When a substitutional B impurity at the Al site neighboring a substitutional B impurity at the Al site in wurtzite aluminum nitride (space group No. 186) (most stable geometry for each charge state) is calculated with r²SCAN (remark: not checked against measurements), the minimum principal component of the elastic dipole tensor, charge state +1, Fermi level at the valence band maximum (positive for expansion) is -26.8 eV, the elastic dipole P_mid (intermediate eigenvalue, positive for outward expansion of the crystal), charge +1, E_F = VBM is -19.5 eV and the P_1 in the +1 charge state for E_F = E_v (elastic dipole principal values ordered P_1 ≥ P_2 ≥ P_3, positive for dilatation of the crystal) is -11.3 eV.
We ran HSE06 on a substitutional Ag impurity at the Ga site in IGZO (space group No. 10) (cations ordered, energetically most favourable configuration at each charge) (remark: not checked against measurements) and found that its lowest principal elastic dipole moment at charge 0 (positive sign: defect expands the lattice) is 3.9 eV, its intermediate principal elastic dipole component, charge 0 (sign convention: positive = expansive) is 9.8 eV and its largest eigenvalue of the defect force-dipole tensor at charge 0 (positive when the defect expands the lattice) is 11.2 eV.
We ran HSEsol on a substitutional Cd impurity at the Al site in α-alumina (space group No. 167) (most stable geometry for each charge state) (remark: the supercell may bias an open shell's anisotropy; not checked against measurements) and found that its lowest principal elastic dipole moment at charge 0 (positive sign: defect expands the lattice) is 13.8 eV, its intermediate principal elastic dipole component, charge 0 (sign convention: positive = expansive) is 18.0 eV and its largest eigenvalue of the defect force-dipole tensor at charge 0 (positive when the defect expands the lattice) is 20.6 eV.
We ran r²SCAN on an oxygen–lanthanum divacancy in hexagonal lanthanum oxide (most stable geometry for each charge state) (remark: the supercell may bias an open shell's anisotropy; not checked against measurements) and found that its minimum principal component of the elastic dipole tensor, charge state -2, Fermi level at the valence band maximum (positive for expansion) is 3.2 eV, its elastic dipole P_mid (intermediate eigenvalue, positive for outward expansion of the crystal), charge -2, E_F = VBM is 7.3 eV and its P_1 in the -2 charge state for E_F = E_v (elastic dipole principal values ordered P_1 ≥ P_2 ≥ P_3, positive for dilatation of the crystal) is 8.6 eV.